PdPtSi (P31m), V_Pd^{×} center, calculated in a cell of 27 atoms; BLYP; DOS near EF (about ±0.4 eV): 0.223 states/eV per atom
ordered Ta0.5Nb0.5SSe (P3m1), Br_Se center (site 1 of 4), x_Br = 25%; r2SCAN+rVV10 (remark: doubtful); DOS near EF (about ±0.4 eV): 0.531 states/eV per atom
Si5C3 (Pm), Bi_Si center (site 4 of 5), 1/20 substitution; DFT (PBEsol); DOS near EF (about ±0.4 eV): 0.189 states/eV per atom
HfTeSe (P3m1); PBE+D3(BJ); DOS near EF (about ±0.4 eV): 0.222 states/eV per atom